Simulation summary

Formula & Symmetry & Case & Functional & Remark & Result \\
\hline
(10$\bar{1}$1) hexagonal Cd$_{2}$Th surface & P6/mmm & film thickness 13.3 Å & HSE & doubtful & electronic DOS in a window of about ±0.2 eV centered on the Fermi energy 0.581 states/eV per atom \\
orthorhombic WTaSi & Pnma & neutral Ta-on-Si antisite, 24-atom host supercell, chemical potentials taken from the elemental phases & MACE-MPA-0 (machine-learned potential) & - & formation energy E$_{f}$ 3.11 eV \\
tetragonal BiPd$_{14}$Zr & P4/mmm & neutral Bi-on-Pd antisite (site 2 of 5), 32-atom host supercell, chemical potentials taken from the elemental phases & r²SCAN & - & formation energy E$_{f}$ -0.84 eV \\
monoclinic Sn$_{2}$NbS$_{6}$ & C2/m & - & rVV10 & - & K$_{0}$ 37 GPa \\
VS & Pnma & (010) surface, 6.3 Å film & r²SCAN & - & nearest-neighbor distance averaged over all atoms 2.265 Å; z$_{max}$ − z$_{min}$ of the slab's atomic positions 5.269 Å; shortest interatomic distance 2.186 Å \\
monoclinic GaLiSTe & Cc & - & PET-OMat-S (machine-learned potential) & - & average volume per atom 25.2 Å^3/atom \\
Y3Ir2Pd & Cmmm & neutral Pd-on-Ir antisite, 24-atom cell & r2SCAN+SOC & - & electronic DOS in a window of about ±0.4 eV centered on the Fermi energy 0.448 states/eV per atom \\
Cd2Zn3S4Se & Imm2 & (100) surface, 7.9 Å film & LDA & doubtful: it includes the strain energy of another functional's geometry & E$_{surf}$ 0.54 J/m2 \\